Calculated properties

DFT-HSE06 predicts that Sr₂As₂O₇ in P1̄, no. 2 has a calculated band gap Eg of 5.40 eV. DFT-r2SCAN gives the (011̄3) facet of ThAl₄C₄ in P3̄m1, no. 164 a surface energy per unit area of 1.49 J/m². DFT-r2SCAN gives Rh₂Cu in P3̄m1, no. 164 a K0 of 235 GPa. the study of doping limits (r2SCAN+rVV10, against HSE06's band edges) predicts that BaIn2Te4 in Cccm has an EC − EF at the n-type doping limit of -0.40 eV and a p-type pinning level E_pin − E_VBM of 0.32 eV.